r2SCAN predicts that a Hf_Ge center in zinc-blende Ge0.5Si0.5 has a Bader charge of the Hf atom (defect charge 0) of 1.43 e. PBEsol + Landauer transport predicts that the [1-210](30-31) symmetric tilt GB (tilt axis, then GB plane) in hcp Zr (remark: the same calculation in r2SCAN missed its lab check; a lower structure may exist; may depend on the cell's size) has a specific resistance of 2.02 fΩ m², a mean electron reflection probability of 51.0 % and a Landauer conductance per area of 0.2520 ×10¹⁵ S/m². HSE06 on r2SCAN+rVV10 geometries gives a slab model of the monoclinic Hf0.5Zr0.5O2 (010) surface (P21/c, free-standing, 6 cation layers) (alternating Hf and Zr planes, 1×2 supercell, clean surfaces) (remark: not checked against measurements; the k-mesh can miss a band edge) an ionisation energy (mean of both faces) of 9.02 eV, an electron affinity (mean of both faces) of 3.78 eV and a calculated band gap (counting any surface states) of 5.24 eV. rev-vdW-DF2 predicts that pseudomorphic Au on monolayer MoS2 (remark: the same calculation in r2SCAN+rVV10 missed its lab check on wetting) has an energy per atom to add monolayer 1 from the unstrained bulk metal (negative if it wets) of 0.98 eV, an energy per atom to add monolayer 2 from the unstrained bulk metal of 0.12 eV, an energy per atom to add monolayer 3 from the unstrained bulk metal of -0.06 eV, a change in surface energy from the first monolayer, against the bulk metal of 1.80 J/m² and a binding energy per atom of the first monolayer against free atoms (positive if bound) of 2.39 eV. optB86b-vdW on r2SCAN geometries predicts that vacancy-mediated nickel diffusion in cubic zirconium nitride ZrN (Fm-3m, No. 225) (substitutional on the Zr site, paired with V_Zr) (remark: not checked against measurements; activation energies built on it missed their lab check) has a migration barrier (in all three dimensions) of 2.66 eV and a top of the highest hop in which the guest moves (above the lowest guest-vacancy pair) of 2.66 eV. ωB97M-V without VV10//ωB97X-D3(BJ) predicts that gaseous GaH(NH3) (name: amminehydridogallium) has a dipole moment of 3.94 D. PBEsol on HSE06 geometries predicts that F_i–Al_Hf in monoclinic HfO2 (P2_1/c, No. 14) (charge -1, spin 1/2, about C1 symmetry, nucleus: Hf with 8 O at 2.04 to 2.33 Å, 2.22 Å from the atom with the most spin) (remark: this charge is never the stable one; the isotropic part lacks core polarization) has an isotropic ¹⁷⁷Hf hyperfine coupling a of -17.0 MHz and an axial ¹⁷⁷Hf hyperfine coupling b (A∥ = a + 2b) of -0.46 MHz. r2SCAN with half a core hole predicts that an O atom (neighbours Zn at 1.90 Å (which has 4 O), Zn at 1.93 Å (4 O), In at 2.08 Å (4 O)) in low-density amorphous structure of InGaZnO4 at 4.75 grams per cubic centimetre (defect-free, melt-quenched sample 3, broadened by 1 eV, energy scale aligned to the experimental peak of ZnO) (remark: such values missed their lab check; a learned potential made the glass) has an onset of the O K-edge absorption (where the cross-section reaches 0.25 Mb) of 531.10 eV, a centroid of the O K-edge absorption (over 528 to 548 eV) of 538.53 eV, a peak energy of the O K-edge absorption (1st of 2 peaks) of 536.5 eV and a peak energy of the O K-edge absorption (2nd of 2 peaks) of 542.2 eV. r2SCAN+rVV10 gives a SrRuO3/t-PbTiO3 (P4mm)/SrRuO3 (001) junction with RuO2-terminated electrodes at zero bias (short circuit) (monodomain ferroelectric of 17 cation planes with PbO terminations, biaxially strained by -3%, cubic-perovskite-type SrRuO3 epitaxially strained to it, atomically sharp interfaces, planes counted from the interface with negative bound polarization charge) (remark: not checked against measurements) a density of states at the Fermi level in cation plane 7 of 1.6e-07 per eV per cation, a density of states at the Fermi level in cation plane 8 of 1.1e-07 per eV per cation, a density of states at the Fermi level in cation plane 9 of 8.2e-07 per eV per cation, a density of states at the Fermi level in cation plane 10 of 1.1e-06 per eV per cation, a density of states at the Fermi level in cation plane 11 of 1.1e-05 per eV per cation and a density of states at the Fermi level in cation plane 12 of 3.5e-05 per eV per cation. B3LYP-D4/C-PCM with no outer waters gives [RuF4(H2O)2]2− in water (octahedral, S = 0) a shortest bond length from Ru to F of 2.114 Å, a longest bond length from Ru to F of 2.122 Å and a bond length from Ru to water of 2.188 Å. PBEsol + Landauer transport gives the Ag-decorated Σ9 (221)[1-10] symmetric tilt grain boundary in fcc Cu (replacing Cu, 1.3 solute atoms per nm²) (remark: the same calculation in r2SCAN missed its lab check on pure metals' clean boundaries) a specific resistance added to the clean boundary's of 0.006 fΩ m², a specific resistance of 0.251 fΩ m², a mean electron reflection probability of 22.3 % and a Landauer conductance per area of 0.8858 ×10¹⁵ S/m². PBEsol gives the band of the Si-O stretch of O bonded to Hf and Si (mixed with the Hf-O stretch of O bonded to Hf and Si; one mode per cell) at the reacting site after the step O-H* + HfCl4 → O-HfCl3* + HCl on Si(100)-(2×1):H,OH (one of each per dimer, OH at the same end of every dimer in a row) (1.2 nm² per periodic cell) (remark: not checked against measurements; the product may have lower forms) an infrared intensity (per cell, field normal to the surface) of 200 km/mol. r2SCAN with semicore states gives an In atom (bonded to 6 O at 2.12 to 2.30 Å) in amorphous In-Ga-Zn oxide (In:Ga:Zn = 2:1:3) (defect-free, quenched sample 1) (remark: such values missed their lab check, which had only other elements; a learned potential made the glass) a quadrupole coupling C_Q of ¹¹⁵In of 128 MHz. transition-state theory with Eckart tunneling on r2SCAN-D4//ωB97X-D3(BJ) gives the gas-phase protolysis MoO2Cl2 + (CH3)3CNH2 → MoO2((CH3)3CNH)Cl + HCl (remark: the same calculation in ωB97M-V missed its lab check on rates) a log10 of the rate constant in cm³ molecule⁻¹ s⁻¹ (100 °C, high-pressure limit) of -19.3, a log10 of the rate constant in cm³ molecule⁻¹ s⁻¹ (200 °C, high-pressure limit) of -18.5, a log10 of the rate constant in cm³ molecule⁻¹ s⁻¹ (300 °C, high-pressure limit) of -18.0 and a log10 of the rate constant in cm³ molecule⁻¹ s⁻¹ (400 °C, high-pressure limit) of -17.6. PBEsol predicts that a superlattice built from repeated rutile TiO2/SnO2 (100) bilayers (2/2 cation-layer stacking, stress-free Pc structure, axes of the ideal rutile cell) (remark: not checked against measurements) has a lattice constant a of 4.693 Å, a lattice constant b of 4.685 Å, a lattice constant c of 3.090 Å, a volume per formula unit of 33.97 Å³ and a largest deviation of a cell angle from 90° of 0.1 degrees. r2SCAN ΔSCF on r2SCAN+rVV10 geometries predicts that a Ti atom (bonded to 3 O and 5 C) of gaseous trimethoxo(pentamethylcyclopentadienyl)titanium (Ti(C5Me5)(OMe)3) (molecule in isolation) (remark: its calibration, in a metal, may not carry over; less sure for a transition metal in a compound) has a core-level Ti 2p3/2 binding energy (from the vacuum level, calibrated to one measured line) of 461.47 eV. PBEsol predicts that the band of the symmetric N-H stretch of NH2 bonded to two Mo (one mode per cell) at the reacting site after the step NH3 → NH2* + H* (NH3 dissociates at a bond to H) on bare molybdenum (110) substrate (1.1 nm² per periodic cell) (remark: the product may have lower forms) has a mean length of the stretching bonds of 1.027 Å. ωB97X-D3(BJ) predicts that gaseous SiCl2(SH)⁻ (singlet, anion of: dichloro(sulfanyl)silicon) has a zero-point energy of 0.334 eV, a lowest harmonic wavenumber of 132 cm-1 and a highest harmonic wavenumber of 2737 cm-1. r2SCAN predicts that a Co_Al substitutional defect at the Σ5 (310)[001] symmetric tilt GB in CuAl2 (θ) (on the most open Al site of the GB, 1 solute/0.91 nm²) (remark: not checked against measurements; the solute relaxes over 1 Å off that site) has a segregation energy from a substitutional site in bulk CuAl2 (negative if bound) of -0.53 eV. TASK on r2SCAN geometries gives Ge (Fd-3m) with Tl on 0.781% of the Ge sites (3.4×10²⁰ cm⁻³) (periodic array of neutral dopants, at the undoped r2SCAN lattice, no spin-orbit coupling, conduction band edge taken at L) (remark: the same calculation in HSE06 missed its lab check) a rise of the absorption edge (undoped host with as many holes in jellium) of 0.454 eV, an optical effective mass (undoped host with as many holes in jellium) of 0.250 m_e and a unscreened plasma energy (undoped host with as many holes in jellium) of 1.37 eV. transition-state theory with Eckart tunneling on ωB97M-V//ωB97X-D3(BJ) predicts that the homogeneous gas-phase silylation step TaF5 + SiH4 → Ta(SiH3)F4 + HF (remark: not checked against measurements) has a log10 of the rate constant in cm³ molecule⁻¹ s⁻¹ (100 °C, high-pressure limit) of -39.0, a log10 of the rate constant in cm³ molecule⁻¹ s⁻¹ (200 °C, high-pressure limit) of -33.3, a log10 of the rate constant in cm³ molecule⁻¹ s⁻¹ (300 °C, high-pressure limit) of -29.5 and a log10 of the rate constant in cm³ molecule⁻¹ s⁻¹ (400 °C, high-pressure limit) of -26.8. r2SCAN ΔSCF on r2SCAN+rVV10 geometries gives an N atom (in C5H15N2Si; bonded to 2 C and Si) of the adsorbed product of the step O-H* + SiMe2(NMe2)2 → O-SiMe(NMe2)2* + CH4 on SiO2(101) (α-cristobalite, single SiOH: 4.9 nm⁻²) (surface concentration Γ = 0.61 nm⁻²) (remark: its lab check passed, but had no case like this; the product may have lower forms) a core-level N 1s binding energy (from the vacuum level of the adsorbate-free surface, calibrated to one measured line) of 403.99 eV. HSE06 on r2SCAN+rVV10 geometries predicts that TiO2:Ge (rutile, 3 Ge_Ti in 8 f.u.) (one special quasirandom structure, stress-free) (remark: not checked against measurements) has an energy relative to 0.625 rutile TiO2 + 0.375 rutile GeO2 of 64.9 meV per formula unit. r2SCAN on HSE06 geometries predicts that an Al_Si center in sinoite (Si2N2O) (charge +1, spin 1, about C1 symmetry, nucleus: N with 2 Si at 1.76 to 1.77 Å and 1 Al at 1.90 Å, with the most spin, mean of 2 alike) (remark: in a test radical the isotropic part was over 25% off the all-electron value) has an isotropic ¹⁴N hyperfine coupling a of 18.8 MHz and an axial ¹⁴N hyperfine coupling b (A∥ = a + 2b) of 15.3 MHz.